Calculated properties

We ran r2SCAN+rVV10 on monoclinic PuSn2I6 [C2/m, monoclinic] and found that its formation enthalpy is -0.80 eV/atom.
When monoclinic C8H6Br2O2 [P2_1/c, monoclinic] is calculated with HSE06, the computed band gap is 4.01 eV.